Within DFT (r2SCAN), rhombohedral Ca₃PtZn₈ in R3̄m is found to have a 11 component of the elastic stiffness tensor in Voigt notation of 110 GPa, a 12 component of the elastic stiffness tensor in Voigt notation of 48.8 GPa, a 13 component of the elastic stiffness tensor in Voigt notation of 48.5 GPa, a 33 component of the elastic stiffness tensor in Voigt notation of 151 GPa, a 44 component of the elastic stiffness tensor in Voigt notation of 43.8 GPa and a 14 component of the elastic stiffness tensor in Voigt notation of 5.8 GPa.
Within r2SCAN+U+rVV10, monoclinic F₂FeN in C2/m is found to have a 11 component of the elastic stiffness tensor in Voigt notation of 12.2 GPa, a 12 component of the elastic stiffness tensor in Voigt notation of 6.2 GPa, a 13 component of the elastic stiffness tensor in Voigt notation of 5.1 GPa, a 22 component of the elastic stiffness tensor in Voigt notation of 74.5 GPa, a 23 component of the elastic stiffness tensor in Voigt notation of 27.2 GPa and a 33 component of the elastic stiffness tensor in Voigt notation of 73.2 GPa.
Within DFT (r2SCAN), orthorhombic NPtZr₃ in Cmcm is found to have a 11 component of the elastic stiffness tensor in Voigt notation of 301 GPa, a 12 component of the elastic stiffness tensor in Voigt notation of 131 GPa, a 13 component of the elastic stiffness tensor in Voigt notation of 119 GPa, a 22 component of the elastic stiffness tensor in Voigt notation of 259 GPa, a 23 component of the elastic stiffness tensor in Voigt notation of 122 GPa and a 33 component of the elastic stiffness tensor in Voigt notation of 306 GPa.
tetragonal LiUO₂(AsO₄)·4H₂O in P4/n was studied in r2SCAN+rVV10, where its 16 component of the elastic stiffness tensor in Voigt notation equals -5.3 GPa.
Within DFT (r2SCAN), Nb2FeSi2 in C2/m is found to have a 11 component of the elastic stiffness tensor in Voigt notation of 339 GPa, a 12 component of the elastic stiffness tensor in Voigt notation of 158 GPa, a 13 component of the elastic stiffness tensor in Voigt notation of 84.1 GPa, a 22 component of the elastic stiffness tensor in Voigt notation of 286 GPa, a 23 component of the elastic stiffness tensor in Voigt notation of 120 GPa and a 33 component of the elastic stiffness tensor in Voigt notation of 366 GPa.
Within DFT (r2SCAN), cubic CuNiTe in F4̄3m is found to have a 11 component of the elastic stiffness tensor in Voigt notation of 135 GPa, a 12 component of the elastic stiffness tensor in Voigt notation of 103 GPa and a 44 component of the elastic stiffness tensor in Voigt notation of 28.2 GPa.
monoclinic BaBiSn₂ in Cm was studied in r2SCAN+rVV10, where its 44 component of the elastic stiffness tensor in Voigt notation equals 13.8 GPa, its 55 component of the elastic stiffness tensor in Voigt notation equals 16.2 GPa, its 66 component of the elastic stiffness tensor in Voigt notation equals 16.3 GPa, its 15 component of the elastic stiffness tensor in Voigt notation equals -4.2 GPa, its 25 component of the elastic stiffness tensor in Voigt notation equals 4.4 GPa and its 35 component of the elastic stiffness tensor in Voigt notation equals 2.0 GPa.
orthorhombic As₂Pd₅Sr in Immm was studied in DFT (r2SCAN), where its 11 component of the elastic stiffness tensor in Voigt notation equals 141 GPa, its 12 component of the elastic stiffness tensor in Voigt notation equals 77.3 GPa, its 13 component of the elastic stiffness tensor in Voigt notation equals 82.8 GPa, its 22 component of the elastic stiffness tensor in Voigt notation equals 215 GPa, its 23 component of the elastic stiffness tensor in Voigt notation equals 87.3 GPa and its 33 component of the elastic stiffness tensor in Voigt notation equals 156 GPa.